First-principles data

We ran DFT-HSE06 on interstitial O near the interface of HfO2/SiO2 on Si(001) (depth 0.6 Å in Si at interface 1 (top (001) Si face against SiO2), bonded to 2 Si in charge state 0 and to 2 Si in charge state -2) (remark: one site in one model; one charge is only metastable; not converged with the cell's size; this method missed its lab check) and found that its thermodynamic transition level ε(0/-2) relative to the Si valence band maximum is 2.57 eV, its E_CBM(Si) − ε(0/-2) is -1.45 eV, its 0/-2 trap level above the valence band edge of amorphous SiO2 is 6.53 eV, its EC − Et (0/-2, a-SiO2) is 0.94 eV, its 0/-2 trap level above the valence band edge of amorphous HfO2 is 5.77 eV and its EC − Et (0/-2, a-HfO2) is -0.22 eV.

When the step along [1-11] on the (110) surface of RuAl (space group Pm-3m) (unreconstructed, one layer high, from the vicinal (4 3 -1) surface with terraces 8.5 Å wide) is calculated with r2SCAN+rVV10 on rescaled PBEsol geometries (remark: run without spin, though a magnetic state lies lower; such dipoles came out smaller than the few measured ones), the dipole moment per step-edge period μ_step (positive for a work function decrease) is 0.085 D.

We ran rev-vdW-DF2 on CCHCO* on Ir(111) and found that its minimum adsorbate–surface C–Ir distance is 1.98 angstrom, its maximum C-C bond length within the adsorbate is 1.51 angstrom, its C–H bond length in the adsorbate is 1.09 angstrom and its C–O bond length in the adsorbate is 1.20 angstrom.

We ran r2SCAN+rVV10 on Al0.75Sc0.25N (wurtzite), Hf content 6.25% of cation sites, compensating cation vacancies 2.08% of cation sites ((0001)-oriented film at 0% biaxial strain, single Al32Sc12Hf3N48 special quasirandom structure) (remark: not checked against measurements) and found that its a-axis lattice parameter is 3.274 angstrom and its cell parameter c is 4.925 angstrom.

When the reaction BBB* → B2* + B* on Al/Co-terminated CoAl(110) is calculated with rev-vdW-DF2 (remark: not checked against measurements; the surface itself rearranges), the reaction energy at infinite separation of the adsorbed species is 0.59 eV.

When the initial uptake of HfCl4 after the inhibitor bis(dimethylamino)dimethylsilane (100 Pa; a full layer wherever it stays) on bare Cu(111) vs. monoclinic ZrO2(-111) hydroxylated to 4.5 nm⁻² bridging OH (precursor gas at 10 Pa) is calculated with transition-state theory on r2SCAN+rVV10 (no better than guessing on published processes) (remark: this method missed its lab check on sticking probabilities; first steps on ideal surfaces, not a film's selectivity; the limits are for a further step that takes 1 s or no time; this approach missed its lab check on selectivity; uptake on ZrO2 is rough), the log10 uptake-rate ratio, Cu(111) over ZrO2, at 150 °C (lower bound) is 28.7, the log10 uptake-rate ratio, Cu(111) over ZrO2, at 250 °C (lower bound) is 20.9, the upper limit of log10 of the uptake rate on Cu(111) over that on ZrO2 at 150 °C is 31.7 and the upper limit of log10 of the uptake rate on Cu(111) over that on ZrO2 at 250 °C is 26.5.

When the band of the antisymmetric C-H stretch of CH3 bonded to N (the 3rd highest in wavenumber of 3 such; 2 modes per cell) at the reacting site after the step O-H* + O-Hf(C5H5)(NMe2)2* → (O)2Hf(C5H5)(NMe2)* + HNMe2 (earlier: HfCp(NMe2)3 binds at O-H and loses NMe2 as HNMe2) on amorphous SiO2 with 4.1 OH/nm² (cell area 1.5 nm²) is calculated with DFT-PBEsol (remark: one small patch, and a learned potential made the glass; the product may have lower forms), the mean bond distance of the stretching bonds is 1.109 angstrom.

We ran RPBE//r2SCAN+rVV10 on a neutral Be atom on In's site in clean InP(001)-(2×4) in the mixed-dimer model (2.77 nm² surface cell) (remark: r2SCAN+rVV10 missed its lab check) and found that its segregation energy from the sixth atomic layer to the top atomic layer, negative if favourable is 0.67 eV, its segregation energy from the sixth atomic layer to the second atomic layer (a fourfold site next to two cations) (negative if favourable) is 0.08 eV, its segregation energy from the sixth atomic layer to the second atomic layer (a threefold site next to one cation) (negative if favourable) is -0.05 eV and its E_seg(6→4), negative = favourable is -0.15 eV.

We ran optB88-vdW//rev-vdW-DF2 on the NH3 + F → NH2 + HF reaction with all species adsorbed on Co/Si-terminated CoSi(100) (remark: the same calculation in rev-vdW-DF2 missed its lab check) and found that its activation barrier with respect to the separately adsorbed reactants is 1.36 eV.

We ran CCSD(T)//ωB97X-D3(BJ) on the gas-phase electron-impact dissociative ionization RhBr3 + e⁻ → Br⁺ + RhBr2 + 2e⁻ (remark: not checked against measurements; a ground state's spin is unsure) and found that its thermochemical threshold Eth(0 K) is 13.52 eV.

When the Ta-Be compound Ta3Be2 (space group P4/mbm, No. 127) is calculated with r2SCAN + SOC + Boltzmann transport (remark: the same calculation in r2SCAN missed its lab check; the phonons aren't converged; the mean free path is too short for Boltzmann transport to be reliable), the ρa(295 K), phonon-limited is 43.7 μΩ·cm, the phonon-limited electrical resistivity along c at 295 K is 23.1 μΩ·cm and the orientationally averaged phonon-limited resistivity at 295 K is 33.7 μΩ·cm.

We ran DFT-r2SCAN on an O atom (bonded to 2 In and 2 Ga; 3.01 Å from the defect) at an O vacancy holding two H (charge 0; as two H on metals; the missing O was bonded to 1 In and 2 Ga; nearest metals Ga at 1.9 Å, Ga at 2.0 Å, In at 2.2 Å, In at 3.2 Å and Ga at 3.2 Å) in amorphous indium-gallium oxide (1:1 In:Ga) (remark: not checked against measurements; a learned potential made the glass; with the core hole its sign may differ) and found that its initial-state O 1s core-level shift (CLS) from the mean O binding energy in the defect-free film is 0.06 eV and its initial-state contribution to the O 1s binding energy shift, referenced to the same atom with no defect present is -0.05 eV.

We ran ωB97M-V//ωB97X-D3(BJ) on IrCl3Br⁻(g) → IrCl2Br⁻(g) + Cl(g) (remark: not checked against measurements; a ground state's spin is unsure) and found that its dissociation energy at 0 K is 3.31 eV.

When a freestanding 0.63-nm-thick (110)-oriented thin film of Rh-Al compound RhAl (space group Pm-3m, No. 221) (3 layers of atoms, upper face decorated with ordered chlorine adatoms (8 nm⁻²), J ∥ [1-10], T = 300 K) is calculated with DFT-r2SCAN (remark: not checked against measurements; the adsorbed atoms are so close that they probably repel and overlap), the G_ball/W is 3.25 G₀/nm, the ballistic conductance per unit area is 0.399 ×10¹⁵ S/m², the ballistic conductance per unit area relative to bulk is 0.969, the conductivity normalised by its bulk value at the same constant τ is 0.507 and the ballistic conductance relative to the clean film along the same crystal direction is 0.614.

We ran DFT-HSE06 on aluminum and fluorine co-doped monoclinic ZrO2 (P21/c) with cation-site and anion-site dopant fractions of 3.12% and 1.56% respectively (σ = 0, single SQS configuration, Zr31AlO63F) (remark: not checked against measurements) and found that its calculated electronic band gap (counting any defect levels) is 5.3 eV.

When the aqueous reaction with reactants H2O2 and SiH(GeH3)3 and products H2O and Si(OH)(GeH3)3 (1 mol dm⁻³ in pure water, undissociated forms, no explicit solvent) is calculated with PBE0-D3(BJ)/SMD//B3LYP-D4 (remark: checked against only a few measurements), the change in Gibbs energy on reaction at 25 °C is -390.2 kJ mol⁻¹.